aqueous [AuCl4]⁻ (square planar, singlet) was studied in B3LYP-D4/C-PCM with 12 explicit outer waters, where its average bond distance r(Au–Cl) equals 2.333 angstrom, its H-bond count with outer waters (solute as donor) equals 0.00 and its number of hydrogen bonds accepted from outer-sphere water molecules equals 4.